| Compound | Symmetry | System | Functional | Remark | Result | expt. |
|---|---|---|---|---|---|---|
| orthorhombic AsCSc₃ | Cmcm | - | AM05 | - | DOS within ~0.4 eV of EF 0.743 states/eV per atom | - |
| rhombohedral Co₄Ga₃Sn | R-3m | tin-site aluminum (Al(Sn)), on 1 of 4 sublattice sites | PET-OMat-S (machine-learned potential) | - | ΔE_sub -1.46 eV | - |
| trigonal CaTe₃Y₂(11-20) surface | P-3m1 | 8.7 Å thick | vdW-DF2 | doubtful: it includes the strain energy of another functional's geometry | surface energy 0.62 J/m² | - |
| cubic FeGaMn₂(110) surface | Fm-3m | 6.1 Å thick | PBEsol | - | surface energy 2.24 J/m² | - |
| tetragonal Ag₈Al(100) surface | I4/mmm | 4.3 Å thick | HSE06 | doubtful | DOS within ~0.2 eV of EF 0.188 states/eV per atom | - |
| Sc2Pd2Ge | C2/c | - | PET-OMat-S (machine-learned potential) | without LO-TO splitting | ω_max(Γ) 228 cm⁻¹ | - |
| tetragonal Ba₂Ge₃NiPt₄ | P-4m2 | neutral germanium vacancy defect (v(Ge)) (5-fold site), supercell size: 30 atoms | r2SCAN | - | average outward relaxation of the first-neighbor shell around the defect 0.384 Å; largest displacement magnitude among host-lattice atoms 0.580 Å | - |
| orthorhombic Cl₂Pb | - | - | HSE06 | - | calculated maximum bandgap in the neighbourhood of the Fermi energy 4.867 eV; calculated energy gap between occupied and unoccupied states 4.867 eV | band gap 4.86 eV (orthorhombic, 5 K, from n=1 and n=2 excitons, assumed hydrogenic, exciton series) |
| HgZn2Te3 | P3m1 | - | PBEsol | - | C13 30.36 GPa; C33 87.04 GPa; C44 17.61 GPa; Poisson's ratio (Hill) 0.317; speed of sound (longitudinal, polycrystalline) 3.340 km/s; polycrystalline transverse sound velocity 1.728 km/s | - |
| orthorhombic AgSeY₂(001) surface | Cmcm | 4.1 Å thick | r2SCAN | - | DOS within ~0.2 eV of EF 0.746 states/eV per atom | - |
| rhombohedral ordered In₀.₇₅Al₀.₂₅P | R-3m | neutral hydrogen in an interstitial position (Hᵢ), 32-atom cell, chemical potentials of the pure elements | r2SCAN | - | formation energy E_f 0.13 eV | - |
| orthorhombic CuRhSe₄Sn | Imma | rhodium-site iridium (Ir(Rh)), on 1 of 4 sublattice sites | r2SCAN | - | unit cell dimension a 7.573 Å; cell parameter along the b axis 7.581 Å; c-axis lattice parameter 10.63 Å; average of the 6 shortest interatomic distances from the doping site 2.519 Å; ΔV_atom/V_atom 0.154 % | - |
| EuZn11 | I41/amd | - | PBEsol | - | heat of formation -0.22 eV/atom | - |
| cubic CrFe₂V(110) surface | F-43m | 4.0 Å thick | SOGGA | - | work function φ 4.72 eV | - |
| Mg4Ag2Cu | R-3m | - | HSE06 | - | DOS within ~0.4 eV of EF 0.292 states/eV per atom | - |
| trigonal F₆Li₂Zr(11-20) surface | P-31m | 10.0 Å thick | r2SCAN+rVV10 | doubtful: the cell isn't fully relaxed | surface energy 0.85 J/m² | - |